Simulation summary

DFT (PBEsol) run on tetragonal NiPt (P4/mmm), lattice parameters set to NiFe values finished: incompressibility = 577 GPa
Stillinger-Weber (force field) run on trigonal HgZnSeTe (P3m1), (11-20) in-plane biaxial strain of +3%, no out-of-plane cell relaxation (remark: without LO-TO splitting) finished: ω_max(Γ) = 277 cm⁻¹
WC run on trigonal MoVS3Se (P3m1), (0001) in-plane biaxial strain of -3.6%, no out-of-plane cell relaxation finished: magnetic moment per atom = 0.0 μB per atom
MACE-MPA-0 (machine-learned potential) run on 21R-SiC, under uniaxial strain of +1% in the [0001] direction finished: E(ε) − E(0) = 1.687 meV atom⁻¹, stress along the uniaxial loading direction (positive for tension) = 5.092 GPa
DFT (PBEsol) run on cubic ScSb (Fm-3m), external pressure of 16 GPa finished: average volume per atom = 21 Å³ per atom
DFT (PBE) run on monoclinic K4CuAgP2 (C2/m), (100) in-plane biaxial strain of +1.5%, no out-of-plane cell relaxation finished: average electron effective mass = 0.41 mₑ
HSE06@PBE run on Ga3SbN4 (Cm) finished: calculated direct band gap = 1.971 eV
DFT (PBEsol) run on VSe (Cmcm), +3% biaxial strain in the (001) plane finished: a-axis length = 3.892 Å, b-axis lattice constant = 6.131 Å, c-axis length = 5.735 Å, crystal density = 6.305 g/cc, average nearest-neighbour interatomic distance = 2.564 Å, shortest Se–neighbor distance in the first coordination shell = 2.564 Å